Calculated properties

| Crystal | Symmetry | System | Functional | Remark | Result |
|---|---|---|---|---|---|
| WHf$_3$Te$_8$ | P$\bar{6}$m2, No. 187 | - | r2SCAN+rVV10 | - | volume 29.5 Å³ per atom |
| PtPd$_3$ | R$\bar{3}$m, No. 166 | - | DFT-r2SCAN | - | volume 15.0 Å³ per atom |
| RbKLiRhH$_6$ | P3m1, No. 156 | - | DFT-PBEsol | without LO-TO splitting | top optical phonon 1855 cm⁻¹ |
| ordered In$_{0.5}$Ga$_{0.5}$AsO$_4$ | P$\bar{1}$, No. 2 | - | MACE-MPA-0 (machine-learned potential) | without LO-TO splitting | top optical phonon 738 cm⁻¹ |
| Ca$_3$ZnO$_4$ | Cmmm, No. 65 | uniaxial ε_[001] = -2.4%, ε$_⊥$ = 0 | DFT-PBEsol | - | lowest optical phonon at the zone centre (negative if imaginary) -48.93 cm⁻¹; mean electronic relative permittivity 4.243; long-wavelength refractive index (mean over directions) 2.060 |
| BeHgZnS3 | Imm2 | -1.5% biaxial strain in the (100) plane | DFT-HSE06 | - | computed band gap 2.36 eV |
| MgBi$_2$Te$_4$ | R$\bar{3}$m, No. 166 | - | rVV10 | - | volume 33.6 Å³ per atom |
| ordered Sc$_{0.75}$In$_{0.25}$N | Pmmm, No. 47 | (010) plane strained biaxially by +1.2% | DFT-r2SCAN | - | energy relative to the unstrained cell 3.841 meV/atom; mean in-plane stress, positive in tension 4.475 GPa |
| ordered GaP$_{0.25}$As$_{0.5}$Sb$_{0.25}$ | Pmm2, No. 25 | - | DFT-PBEsol | - | bulk modulus 67 GPa |
| Cu$_2$ZnGeTe$_3$S | Cm, No. 8 | - | DFT-PBEsol | - | energy of formation -0.20 eV per atom |
| TaNi$_3$ | P6$_3$/mmc, No. 194 | - | DFT-PBEsol | - | resistivity at 300 K 29.4 μΩ cm |
| Lu$_4$S$_3$O$_4$ | Amm2, No. 38 | - | DFT-r2SCAN | - | volume 15.9 Å³ per atom |
| LuNbO$_4$ | Cmcm, No. 63 | - | DFT-PBEsol | - | lowest optical phonon at the zone centre (negative if imaginary) 82.53 cm⁻¹; mean electronic relative permittivity 3.815; long-wavelength refractive index (mean over directions) 1.953 |
| Ba$_2$Nb$_2$O$_7$ | C2/m, No. 12 | - | DFT-HSE06 | - | computed band gap 5.81 eV |
| SrGa2Ge2O8 | P-3 | - | WC | doubtful: it includes the strain energy of another functional's geometry | energy of formation -1.95 eV per atom |
| Na$_2$TiTeO$_6$ | R$\bar{3}$, No. 148 | - | CAM-B3LYP+SOC | - | elastic constant C33 306.6 GPa; elastic constant C44 65.02 GPa; Poisson's ratio (Hill average) 0.275; longitudinal speed of sound in a polycrystal 7.761 km/s; transverse speed of sound in a polycrystal 4.323 km/s; elastic Debye temperature 647.4 K |